DFT results

## AuIn2 (R-3m)
DFT (PBEsol) results
remark: without LO-TO splitting
highest optical phonon frequency at Γ: 132 cm^-1

## CuCNSe (R3m, No. 160)
DFT-LDA results
remark: without LO-TO splitting
highest optical phonon frequency at Γ: 2189 cm^-1